Calculated properties

According to r²SCAN+rVV10, SiSe (space group C2/m) has a crystal density of 3.39 g/cm^3, a cohesive energy of 4.04 eV/atom and a density of states at the Fermi level of 0.032 per eV per atom. At the r²SCAN level, UMn3B2 (space group P6/mmm) shows a crystal density of 9.96 g/cm^3, an E_hull (compound itself excluded from the hull) of 46 meV per atom, a cohesive energy of 4.89 eV/atom and a density of states at the Fermi level of 0.58 per eV per atom. At the r²SCAN level, PtSc₃O (space group Pm3̄m) (no spin) shows a calculated Eg of 0.00 eV. According to r²SCAN+rVV10, AcSb₂O₄I (space group C2/m) has a calculated minimum direct band gap of 2.10 eV. According to PBEsol, Hf2Pb (space group I4/mmm) has a crystal density of 13.71 g/cm^3 and a density of states at the Fermi level of 0.59 per eV per atom. At the r²SCAN level, Zn₃Pa (space group P6₃/mmc) shows an average volume per atom of 18.3 Å³ per atom. According to PBEsol, for the best-conducting or the mean polarisation, Sc3MgZr4Pt8 (space group Pm-3m) (wavelength: 633, thickness: 10) (remark: above a zero of ε1 at 2.49 eV that is too damped to count) has a first plasmon energy Ep (best-conducting or mean polarisation) of 12.40 eV. At the r²SCAN+rVV10 level, Be₂MgBr₆ (space group Pmm2) (remark: without LO-TO splitting) shows a highest optical phonon frequency at Γ of 554 cm^-1. At the r²SCAN level, W₂In₂BaO₈ (space group R3̄m) shows an electron effective mass for density of states calculations of 4.32 m_0, a minimum directional electron effective mass of 0.94 m_0, a CB to CB+1 separation ΔE at the CBM k-point of 1.00 eV, a hole DOS mass of 1.17 m_0, a minimum eigenvalue of the hole effective-mass tensor of 0.47 m_0 and a mh* along the heaviest direction of 18.8 m_0. According to r²SCAN, NbZrS₄ (space group P2/m) has an average volume per atom of 21.9 Å³ per atom. According to r²SCAN+rVV10, Cs2NaBiCl6 (space group Fm-3m) has a minimum optical phonon frequency at q = 0 of -18 cm^-1 and a highest Γ-point phonon frequency including LO–TO splitting of 287 cm^-1. At the Boltzmann equation in r²SCAN level, half-Heusler LiCdAs (space group F-43m) (temperature: 300, grain: 50) shows an average κL at 300 K (BTE, r2SCAN) of 7.51 W/m-K, a lowest directional κL at 300 K (r2SCAN, phonon BTE) of 7.51 W/m-K, a κL anisotropy (max/min) at 300 K from the r²SCAN phonon BTE of 1.00, a mean ratio of phonon line width to phonon frequency at 300 K (DFT-BTE, r2SCAN) of 3.0 %, a proportion of κL due to wave-like phonon tunnelling at 300 K (Boltzmann equation, r2SCAN) of 1 % and a r2SCAN lattice thermal conductivity at 300 K for a grain size of 50 nm of 2.1 W/m-K. At the r²SCAN+rVV10 level, BaSbI (space group P4/nmm) shows a crystal density of 5.77 g/cm^3, a cohesive energy of 3.68 eV/atom and a density of states at the Fermi level of 0.126 per eV per atom. At the the Bethe-Salpeter equation (on r²SCAN's bands, from G0W0's gap) level, RbCa2ScO4 (space group Cmmm) (gap: G0W0) shows a calculated energy of the lowest optically active exciton (with Eg from G0W0) of 5.62 eV. At the r²SCAN+rVV10 level, SnCrTlS₄ (space group P2/m) shows a vertical energy spacing from the valence band edge to the next band below of 0.36 eV, a minimum CB to CB+1 separation ΔE_min around the CBM of 0.19 eV and a minimum VB1–VB2 splitting over states near the VBM of 0.19 eV. According to r²SCAN, TcTi₂B₄ (space group Imm2) has a crystal density of 6.04 g/cm^3, an E_hull (compound itself excluded from the hull) of 44 meV per atom, a cohesive energy of 6.67 eV/atom and a density of states at the Fermi level of 0.31 per eV per atom.